Computed values

At the detailed balance with unit sticking on r²SCAN+rVV10//rev-vdW-DF2 level, AlH2(acac) on RhAl(110) terminated by both Al and Rh (acac: acetylacetonate) (remark: the same calculation in rev-vdW-DF2 missed its lab check on binding energies) shows a log10 of the desorption rate constant in s⁻¹ at 200 °C of -21.0, a log10 of the desorption rate constant in s⁻¹ at 300 °C of -14.3 and a log10 of the desorption rate constant in s⁻¹ at 400 °C of -9.6.
At the PBEsol level, interstitial Si in rutile GeO2 (P42/mnm) (in the lowest form on its migration path) (remark: not checked against measurements) shows a ΔV_rel (q = +4, EF = EV) of 20.9 Å³ and a ΔV_rel (q = +4, EF = EC) of 53.9 Å³.
At the HSE06 level, interstitial Li in 2H-MoS2 (P63/mmc) (remark: a lower state may be missing; this method missed its lab check) shows a most positive stable charge of 1 e and a lower limit of the stable charge states of 0.00 e.
According to PBEsol, ZrO2 (polar orthorhombic, No. 29) doped with Lu and Nb on 6.25% and 6.25% of the cation sites respectively (stress-free, one quasi-random Zr28Lu2Nb2O64 cell, uniform polarization reversal through the tetragonal structure) (remark: not checked against measurements) has a ferroelectric switching barrier of 35.8 meV per formula unit, an energy offset of the reversed-polarization state from the starting state, without dopant migration of -2.2 meV per formula unit and a spontaneous polarization Ps (half the switched charge along c) of 54.5 μC cm⁻².
At the ωB97M-V/SMD//B3LYP-D4 level, the aqueous cleavage of the Si-O bond of Si(CH3)-O at a corner of the cage Si4O6, whose other corners bear H (a cluster model of a low-k organosilicate) by HF with H3O⁺ (3 further explicit waters, etchant at 1 mol/L, its parts already together, an alternative to the lowest path found, direct path with no adduct) (remark: this method missed its lab check) shows a ΔG‡(25 °C, largest rise from reactants or any earlier minimum) of 78.2 kJ mol⁻¹.
At the scalar-relativistic r²SCAN level, a pair of neutral Ag and I atoms in vacuum (lowest electronic state found) shows a HOMO level at 0.8 Å separation of -2.29 eV, a HOMO level at 0.9 Å separation of -2.06 eV, a HOMO level at 1 Å separation of -4.25 eV, a HOMO level at 1.1 Å separation of -5.60 eV, a HOMO level at 1.2 Å separation of -6.27 eV and a HOMO level at 1.3 Å separation of -6.71 eV.
At the r²SCAN+rVV10 level, w-AlN with 6.25% O on the anion sublattice and 2.08% compensating vacancies on the cation sublattice ((0001) film at -1% biaxial strain, Al47N45O3 cell) (remark: not checked against measurements) shows a longitudinal bulk acoustic wave velocity along the c axis, open circuit of 11.22 km/s.
According to B3LYP-D4/C-PCM, the third transition state in the aqueous cleavage of the Si-Ge bond of Si(OSiH3)(GeH3)2-GeH3 (a cluster model of SiGe under its native oxide) by F⁻ (3 further explicit waters, etchant at 1 mol/L, associative path; at this point: Si-O forms and H transfer) has a silicon–germanium separation along the bond to the leaving group of 4.208 Å, an unsigned wavenumber of the imaginary mode of 1112 1/cm, an interatomic distance r(Si-O) for the developing bond of 1.902 Å and an entering group–reaction centre–leaving group angle of 43 degrees.